Calculated properties

1. (101) MgIn2SnAs4 surface (I-42m), top layer half a layer of Mg, then As, from the bulk band edges: hybrid DFT (HSE06) ionization energy 5.2 eV
2. (01-2) C18H20Cu2I2N2O4S2 surface (P-1), top layer H, then H, O, C, H, H, HI, CH, H, C2OH and CNS, from the bulk band edges: hybrid DFT (HSE06) ionization energy 5.4 eV
3. (110) Ba4GeSiS8 surface (Pmc21), top layer 2 Ba, then S, from the bulk band edges: r²SCAN+rVV10 ionization energy 4.9 eV
4. (10-12) BaAgP surface (P63/mmc), top layer AgP, then 2 Ba, from the bulk band edges: r²SCAN+rVV10 ionization energy 2.9 eV
5. (101) Li2CaGeO4 surface (I-42m), top layer half a layer of Ca, then O, from the bulk band edges: hybrid DFT (HSE06) ionization energy 6.0 eV
6. Ag3AsS4 (Pmn21), (110) surface, ending in Ag over S, from the bulk band edges: hybrid DFT (HSE06) ionization energy 6.1 eV
7. (120) PtSnS surface (Pca21), top layer Pt, then Sn2S2, from the bulk band edges: DFT (r2SCAN) ionization energy 5.4 eV
8. (010) Ca2ZrO4 surface (Pbam), top layer O, then Ca, from the bulk band edges: DFT (r2SCAN) ionization energy 5.0 eV
9. (110) Sn2WO5 surface (P21/c), top layer SnO, then O, half a layer of Sn2O2 and SnWO, from the bulk band edges: r²SCAN+rVV10 ionization energy 5.9 eV
10. BaZnTe2O7 (Ama2), (010) surface, ending in Ba over 2 O, from the bulk band edges: DFT (r2SCAN) ionization energy 5.0 eV
11. (10-10) SrGaSbO surface (P63mc), top layer half a layer of Ga2O2, then SrSb, from the bulk band edges: DFT (r2SCAN) ionization energy 3.8 eV
12. (101) Cu2GaBSe4 surface (I-4), top layer Cu, then Se, from the bulk band edges: hybrid DFT (HSE06) ionization energy 5.5 eV
13. (10-14) calcite-type InBO3 surface (R-3c), top layer O, then InBO, from the bulk band edges: hybrid DFT (HSE06) ionization energy 8.5 eV
14. (110) Nd2NCl3 surface (Pbcn), top layer half a layer of Cl, then Cl, from the bulk band edges: hybrid DFT (HSE06) (remark: 4f levels left out) ionization energy 6.9 eV
15. (110) SrGe2O5 surface (C2/c), top layer O, then Sr, from the bulk band edges: DFT (r2SCAN) ionization energy 7.8 eV
16. (010) SbSe2 surface (C2/m), top layer SbSe2, then SbSe2, from the bulk band edges: r²SCAN+rVV10 ionization energy 5.2 eV
17. (001) BiCuO3 surface (Pnma), top layer Bi (out of Bi2Cu2), then 2 O, O, BiCu2 (out of Bi2Cu2) and O, from the bulk band edges: DFT (r2SCAN) ionization energy 3.8 eV
18. SrYBS4 (P21/m), (110) surface, ending in B over half a plane of S and 2 S, from the bulk band edges: hybrid DFT (HSE06) ionization energy 6.2 eV
19. (001) BaZn2O3 surface (Immm), top layer BaO, then Zn, from the bulk band edges: hybrid DFT (HSE06) ionization energy 3.7 eV
20. (100) B2 CsI surface, top layer half a layer of Cs, then I, from the bulk band edges: hybrid DFT (HSE06) ionization energy 4.1 eV; vs measured: CsI (Pm-3m): ionisation energy 6.45 eV (photoelectric threshold)
21. (10-1) C16H15CdClN2O2S surface (P-1), top layer H, then H (out of CH2), S, C, half a layer of C, H, CH (out of CH2), CH and C, from the bulk band edges: hybrid DFT (HSE06) ionization energy 6.0 eV
22. (210) BaGaAlSe4 surface (P4/nbm), top layer BaSe (out of BaGaAlSe2), then Se, GaAlSe (out of BaGaAlSe2) and Se, from the bulk band edges: hybrid DFT (HSE06) ionization energy 5.1 eV
23. (111) RbHgSbSe3 surface (P21/c), top layer RbHgSe, then Se, from the bulk band edges: r²SCAN+rVV10 ionization energy 4.9 eV
24. (012) GdYO3 surface (Pnma), top layer YO, then O, from the bulk band edges: hybrid DFT (HSE06) ionization energy 5.7 eV
25. YPS4 (I41/acd), (101) surface, ending in 3 S over Y2S2 and 2 S, from the bulk band edges: hybrid DFT (HSE06) ionization energy 6.7 eV
26. (001) double perovskite LiLa2IrO6 surface, top layer 2 O, then LiIr, from the bulk band edges: hybrid DFT (HSE06) ionization energy 6.8 eV
27. La2Ti2SiO9 (C2/m), (010) surface, ending in Ti (out of TiO4) over 4 O (out of TiO4) and O, from the bulk band edges: hybrid DFT (HSE06) ionization energy 7.7 eV
28. (111) Ba2CePtO6 surface (Fm-3m), top layer half a layer of Pt, then BaO3, from the bulk band edges: DFT (r2SCAN) ionization energy 4.6 eV
29. (01-120) HgIn4P4S surface (R3m), top layer Hg, then In4P4S, from the bulk band edges: r²SCAN+rVV10 ionization energy 5.3 eV
30. PrP3O9 (C2221), (010) surface, ending in 2 O over 2 P, from the bulk band edges: DFT (r2SCAN) (remark: 4f levels left out) ionization energy 10.4 eV
31. (110) MgHg2CdS4 surface (I-42m), top layer MgCdS2, then Hg2S2, from the bulk band edges: hybrid DFT (HSE06) ionization energy 6.3 eV
32. (10-14) CdZnSeS surface (R3m), top layer Cd, then S, from the bulk band edges: hybrid DFT (HSE06) ionization energy 5.2 eV